DFT results

Formula  Symmetry  Case  Functional  Remark  Result
clean Ir(111) surface  -  surface Ir atom (bonded to 9 Ir, and to Cr of the adsorbate; level with the adsorbate-free surface's top heavy atom; one of 2 alike) beside reacted Cr(CO)6 (split into C4CrO4 (on Ir) and 2 × CO (on Ir)), 0.98 nm⁻² coverage  PBEsol ΔSCF on r2SCAN+rVV10 geometries  its lab check passed, but had no case like this; other products may be lower  core-level Ir 4f7/2 binding energy (from the Fermi level, calibrated to one measured line) 60.41 eV; core-level Ir 4f7/2 binding-energy shift (relative to the substrate's own line) -0.40 eV
the gas-phase reaction AlBr2I → AlBr2 + I  -  -  a collision-limit estimate on ωB97M(2)//PBE0-D3(BJ) with Lindemann falloff  not checked against measurements  log10 of an upper bound on the rate constant in s⁻¹ (300 °C, in 100 Pa of N2) -16.6
aqueous [RuF5(OH)]³⁻  -  octahedral, doublet  B3LYP-D4/C-PCM with no outer waters  -  highest harmonic wavenumber 3745 cm-1
Si-doped InP (F-43m, 6.1×10²⁰ cm⁻³, 3.12% of P sites substituted)  -  neutral dopant repeated periodically, cell clamped at the dopant-free r2SCAN+rVV10 lattice, SO coupling ignored  LAK on r2SCAN geometries  the same calculation in HSE06 missed its lab check  rise of the absorption edge 0.219 eV; optical effective mass of the holes 0.557 m_e; unscreened plasma energy 1.23 eV
Si adlayer on the mixed Ni/Si-terminated NiSi(111) surface  -  surface cell area 1.16 nm²  r2SCAN+rVV10//rev-vdW-DF2  not checked against measurements; at best metastable in rev-vdW-DF2  mean formation energy per adsorbate (13.8 per nm², against SiH4(g) and H2(g)) -0.12 eV; mean formation energy per adsorbate (15.5 per nm², against SiH4(g) and H2(g)) -0.02 eV
clean Si(001) 2×1  -  reaction GeH4(g) → GeH3* + H* (dissociative adsorption; GeH3 goes to the Ge atom and H to the Si atom) at neighbouring atoms of two dimers in one row (bare Si and bare Ge), 2.36 nm² surface cell  RPBE//r2SCAN+rVV10  not checked against measurements  adsorption energy before reaction (negative if bound) 0.13 eV
bare Ru(0001)  -  band of the symmetric Ru-F stretch of F bonded to three Ru (one mode per cell) at the reacting site before the step F* + H* → HF (earlier: HF dissociates at a bond to H), 1.0 nm² cell  r2SCAN+rVV10  not checked against measurements  infrared intensity (per cell, field normal to the surface) 7.0 km/mol
gas-phase reaction AlH2(CH3O) → AlH(CH3O) + H  -  -  a collision-limit estimate on ωB97M-V//PBE0-D3(BJ) with Lindemann falloff  not checked against measurements  log10 of an upper bound on the rate constant in s⁻¹ (300 °C, in 100 Pa of N2) -16.1
NH2/NH-terminated β-Si3N4(0001) with 6.0 NH2 nm⁻² and 6.0 NH nm⁻²  -  C atom (in C10H24MoN3; bonded to 3 H and N; one of 2 alike) of the adsorbed product of the step N-H* + Mo(NtBu)2(NMe2)2 → N-Mo(NtBu)2(NMe2)* + HNMe2, 0.67 nm⁻² coverage  r2SCAN+rVV10  the product may have lower forms  shortest bond length C-H 1.09 Å; longest bond length C-H 1.10 Å; bond length C-N 1.45 Å; height above the adsorbate-free surface's top heavy atom 2.4 Å
amorphous In-Ga-Zn oxide (In:Ga:Zn = 1:3:6)  -  O atom (neighbours Ga at 1.83 Å (which has 4 O), Zn at 1.94 Å (4 O), In at 2.18 Å (5 O)), defect-free, quenched sample 3  r2SCAN ΔSCF  not checked against measurements; a learned potential made the glass  core-level O 1s binding-energy shift (relative to its element's mean in the defect-free film) -0.14 eV
non-crystalline In–Ga–Zn oxide with [In]:[Ga]:[Zn] = 4:1:1  -  Ga atom (bonded to 4 O at 1.81 to 1.89 Å), quenched sample no. 2, free of defects  HSE06 on r2SCAN geometries  such values missed their lab check; a learned potential made the glass  quadrupole coupling C_Q of ⁷¹Ga -13.4 MHz
B-substituted tetragonal WSi2(112) (Si-terminated, one Si → B, site depth 4.4 Å)  -  -  BEEF-vdW on rescaled rev-vdW-DF2 geometries  the same calculation in rev-vdW-DF2 missed its lab check on pure metals  substitution energy (B taken from gaseous BH3 minus 3/2 H2, Si returned to solid Si) 0.79 eV
amorphous-phase SiO2  -  one NH3 molecule, site of lowest insertion energy in one supercell, nearest atom of the unperturbed glass 2.48 Å from its center, tightest contact N–Si 2.02 Å, thermal motion neglected  r2SCAN+rVV10  a learned potential made the glass  Bader charge of the molecule 0.08 e; longest bond length in the molecule 1.023 Å; largest displacement of an atom of the glass 0.43 Å; strain energy of the glass 1.10 eV
Zr_Si in NiSi2(111) (Si-terminated, top-plane site)  -  -  RPBE on rescaled rev-vdW-DF2 geometries  the same calculation in rev-vdW-DF2 missed its lab check on pure metals  substitution energy (Zr taken from solid Zr, Si returned to solid Si) 0.25 eV; segregation energy (from the like site 4.6 Å deep, negative if this site is favored) 0.11 eV
HfO2 in the polar orthorhombic phase (space group Pca2_1, No. 29) with uncompensated V_O on 1.56% of O sites  -  -2% biaxially strained single-domain (001) film, Hf32O63 cell, axes 1 and 3 along the long axis and the fluorite-referenced polarization, respectively  PBEsol  not checked against measurements  piezoelectric constant d33,f of a clamped film (along its normal) -2.19 pm/V
O-loss channel forming Pt(OH)⁻ in DEA to gaseous PtO(OH)  -  -  r2SCAN-D4//ωB97X-D3(BJ)  not checked against measurements  thermochemical threshold energy at 0 K 3.09 eV
the gas-phase reaction cyclo[CHCHCHCHCHCHCHCH] → cyclo[CCHCHCCHCHCHCH] + H2  -  -  r2SCAN-D4//PBE0-D3(BJ)  the same calculation in ωB97M-V missed its lab check on main-group barriers  activation enthalpy at 298 K (one step) 434.4 kJ/mol
cubic scandium trialuminide  Pm-3m, No. 221  one Cl atom captured by the Al monovacancy, Cl coordination: 8 Al + 4 Sc  PBEsol on rescaled r2SCAN geometries  not checked against measurements  binding energy of interstitial Cl to the vacancy (positive if they attract, without zero-point energy) 3.51 eV; binding energy of interstitial Cl to the vacancy (positive if they attract, with zero-point energy from r2SCAN) 3.54 eV
amorphous InGaZnO4  -  O atom (neighbours Ga at 1.82 Å (which has 4 O), Zn at 1.93 Å (4 O), In at 2.11 Å (5 O)), defect-free, quenched sample 4, 1 eV broadening, energy scale calibrated to ZnO's measured peak  r2SCAN with half a core hole  not checked against measurements; a learned potential made the glass  peak cross-section of the O K-edge absorption (1st of 3 peaks) 1.26 Mb; peak cross-section of the O K-edge absorption (2nd of 3 peaks) 0.52 Mb; peak cross-section of the O K-edge absorption (3rd of 3 peaks) 0.51 Mb
4H-silicon carbide  -  H interstitial adjacent to a C-on-Si antisite defect, 4H polytype, charge 0, Cs symmetry, local vibrational mode: the 3rd highest of 5, a bend or wag of H across its bond to C  r2SCAN  -  isotope shift of the harmonic wavenumber (¹³C in place of ¹²C at the defect's C) -0.9 cm-1; isotope shift of the harmonic wavenumber (¹³C in place of ¹²C at a C 1.10 Å from the defect's H) -9.9 cm-1
gallium arsenide  -  As vacancy, in the q = +1 charge state  r2SCAN  a lower structure may have been missed; this charge state may not be the stable one  distance from the vacant site to Ga (the 2 nearest Ga) 2.02 Å; distance from the vacant site to Ga (the 3rd to 4th nearest Ga) 2.85 Å
amorphous In-Ga-Zn oxide (In:Ga:Zn = 3:1:1)  -  In atom (bonded to 5 O; to 6 O without the defect; 2.63 Å from the defect) at an O vacancy (charge +2; the missing O was bonded to 3 In; nearest metals In at 2.6 Å, In at 2.6 Å, In at 2.7 Å, In at 3.1 Å and In at 3.5 Å)  HSE06 on r2SCAN geometries  such values missed their lab check, which had only other elements; a learned potential made the glass  quadrupole coupling C_Q of ¹¹⁵In 145 MHz
0.5 ML O(3-fold hollow)/Mo(110)-(2×1)  -  reacted ZnEt2 (split into C2H5Zn (on Mo) and C2H5 (on Mo)), 0.89 nm⁻² coverage  r2SCAN on r2SCAN+rVV10 geometries  other products may be lower  work function with the adsorbate 4.72 eV
aqueous conversion of [TiOCl3(H2O)2]⁻ (octahedral, singlet) to [TiOCl3(H2O)]⁻ (square pyramidal, singlet)  -  any H2O consumed or released counted as liquid water  ωB97M-V/SMD//B3LYP-D4 with 12 explicit outer waters and a learned potential's vibrations  not checked against measurements; unsure by about 10 kJ/mol  standard Gibbs energy change at 25 °C 13.0 kJ/mol
amorphous Al2O3 with 7.2 OH per nm²  -  reaction [C4H4N]* + MoCl5 → Cl* + [C4H4N]MoCl4 at a full inhibitor layer of pyrrole (bound by pyrrole + OH* → C4H4N* + H2O; 2.7 per nm²), less one molecule per cell,, 1.11 nm² cell  rev-vdW-DF2//r2SCAN+rVV10  not checked against measurements; one patch of a glass that a learned potential made; the slab has a lower form  reaction energy (from the separated reactants to the separated products) -0.13 eV
bare RuAl(110) surface  -  C atom (bonded to 2 H, N and C; one of 2 alike) of intact adsorbed HNEt2, 1.00 nm⁻² coverage  RPBE ΔSCF on r2SCAN+rVV10 geometries  not checked against measurements; the hole is probably overscreened in this small cell  core-level C 1s binding-energy shift (relative to C bonded to 2 H, N and C in gaseous HNEt2, after adding the adsorbate-free surface's work function) -0.42 eV
the gas-phase dissociation ZnCl(OiPr) → ZnCl + OiPr  -  -  CCSD(T)//ωB97X-D3(BJ)  not checked against measurements  bond dissociation energy at 0 K 3.88 eV
ZrO2:Ni (6.25 cat%) in the monoclinic P21/c phase with compensating V_O on 3.12% of sites  -  relaxed lattice parameters and positions (zero stress), one Zr30Ni2O62 SQS, no configurational averaging  r2SCAN  not checked against measurements  energy relative to the polar Pca21 phase -54.7 meV per formula unit
gas-phase dissociative electron attachment e⁻ + MnCpF → MnF⁻ + Cp  -  -  ωB97M-V//ωB97X-D3(BJ)  not checked against measurements  thermochemical threshold energy at 0 K 2.01 eV
the gas-phase reaction WO2I2 → WOI2 + O  -  -  a collision-limit estimate on r2SCAN-D4//PBE0-D3(BJ)  not checked against measurements  log10 of an upper bound on the high-pressure rate constant in s⁻¹ (200 °C) -58.5; log10 of an upper bound on the high-pressure rate constant in s⁻¹ (300 °C) -45.1; log10 of an upper bound on the high-pressure rate constant in s⁻¹ (400 °C) -35.8
gaseous ZnEt2(PMe3)⁺  -  doublet, cation of: diethyl(trimethylphosphine)zinc  ωB97X-D3(BJ)  -  highest Hirshfeld spin population on one ethyl ligand 0.78; Hirshfeld spin population on the trimethylphosphine ligand 0.04
the gas-phase dissociative electron attachment e⁻ + C5F12 → n-C3F7⁻ + C2F5  -  parent molecule: perfluoropentane  PBE0-D3(BJ)//ωB97X-D3(BJ)  not checked against measurements  thermochemical threshold energy at 0 K 1.62 eV